| Crystal | Space group | System | Method | Remark | Result |
|---|---|---|---|---|---|
| HoVO<sub>4</sub> (holmium orthovanadate) | I4<sub>1</sub>/amd | - | r²SCAN | - | highest spin magnetic moment among all atomic sites 3.889 μB |
| PuOI | P4/nmm | - | rev-vdW-DF2+SOC | - | highest spin magnetic moment among all atomic sites 4.611 μB; maximum absolute local orbital moment 2.995 μB |
| 3C-silicon carbide | F-43m | Li dopant on a Si site, substituted fraction x = 1/27 | GGA-PBEsol | doubtful | highest spin magnetic moment among all atomic sites 0.022 μB |
| hafnium molybdenum oxide (HfMoO<sub>4</sub>) | I4<sub>1</sub>/amd | - | GGA-PBEsol | - | highest spin magnetic moment among all atomic sites 1.381 μB |
| delafossite silver indium oxide | - | Sb dopant on an Ag site, substituted fraction x = 1/7 | rev-vdW-DF2 | doubtful: differences from other cells or methods may come from unequal k-meshes, smearings or other settings | highest spin magnetic moment among all atomic sites 0.426 μB |
| potassium nickel bromide (K<sub>2</sub>NiBr<sub>5</sub>) | I4mm | - | r²SCAN | - | highest spin magnetic moment among all atomic sites 0.926 μB |
| Mn-Ir compound MnIr<sub>4</sub> | I4/m | (001)-oriented surface, 3.8 Å thick | HSE | not the ground state | highest spin magnetic moment among all atomic sites 4.513 μB |
| YbVO<sub>4</sub> (ytterbium orthovanadate) | I4<sub>1</sub>/amd | (100)-oriented surface, 3.5 Å thick | GGA-PBEsol | 4f levels left out; 4f moments left out | highest spin magnetic moment among all atomic sites 0.000 μB |
| niobium iron selenide (NbFeSe<sub>2</sub>) | P2<sub>1</sub>/c | - | HSE06+D3(BJ) | - | highest spin magnetic moment among all atomic sites 2.943 μB |
| V8O19Br | Cm | - | GGA-PBEsol | - | highest spin magnetic moment among all atomic sites 0.207 μB |
| rubidium nickel oxide (Rb<sub>4</sub>NiO<sub>4</sub>) | C2/m | - | HSE | - | highest spin magnetic moment among all atomic sites 1.128 μB |
| calcium scandium molybdenum oxide (CaSc<sub>2</sub>MoO<sub>6</sub>) | R3 | - | r2SCAN+rVV10 | - | highest spin magnetic moment among all atomic sites 1.263 μB |